{"formula": "BiRh2La2", "sg": "P4/mbm", "xc": "PET-OMAD-S (machine-learned potential)", "bulk elastic modulus [GPa]": 86}
{"formula": "Ga2Au2HfBa(11-20) surface", "sg": "P-6m2", "case": "film thickness 4.4 Å", "xc": "HSE", "remark": "doubtful: it includes the strain energy of another functional's geometry", "surface energy γ [J/m²]": 1.13}
{"formula": "TlAgO2", "sg": "R-3m", "xc": "WC", "density of states within about 0.4 eV of the Fermi energy [states/eV per atom]": 0.291}
{"formula": "YSi2", "case": "(110) film, about 8 Å thick, with Sc for the outermost Y", "xc": "rev-vdW-DF2", "density of states within about 0.2 eV of the Fermi energy [states/eV per atom]": 0.444}
{"formula": "Pd2Zn5", "sg": "P4/mbm", "xc": "MACE-MPA-0 (machine-learned potential)", "E_form [eV per atom]": -0.34}
{"formula": "Sn3GaCuO8", "sg": "Cm", "case": "neutral V_{O} (site 6 of 6), 26-atom simulation cell", "xc": "HSE", "density of states within about 0.4 eV of the Fermi energy [states/eV per atom]": 0.002}
{"formula": "scheelite-type VScO4(001) surface", "case": "film thickness 10.5 Å", "xc": "r2SCAN+D3(BJ)", "E_vac − E_VBM [eV]": 8.12}
{"formula": "AgLaMg", "sg": "P31m", "case": "Cd_{Ag} (next to 3 La and 6 Mg), site fraction 1/9", "xc": "r²SCAN", "length of lattice vector a [Å]": 7.924, "cell parameter along the c axis [Å]": 4.377, "⟨dNN⟩ (dopant site, 9-fold coordination) [Å]": 3.066, "atomic volume change ΔΩ/Ω0 [%]": 0.750}
{"formula": "Al4PtGe(101) surface", "sg": "P4/mmm", "case": "film thickness 6.9 Å", "xc": "MS1", "E_vac − EF [eV]": 3.84}
{"formula": "Ti3S", "sg": "Cmcm", "case": "P_{S}, site fraction 1/6", "xc": "optB86b-vdW", "density of states within about 0.4 eV of the Fermi energy [states/eV per atom]": 0.851}
{"formula": "Sn2CoY6", "sg": "P31m", "xc": "r²SCAN", "remark": "doubtful: the average over energy may be far from the value at the Fermi level itself, and can even change the other way", "density of states within about 0.4 eV of the Fermi energy [states/eV per atom]": 1.099}
{"formula": "Nb2Ta2TiC4", "sg": "Cm", "xc": "rev-vdW-DF2", "remark": "doubtful: it includes the strain energy of another functional's geometry", "E_form [eV per atom]": -0.74}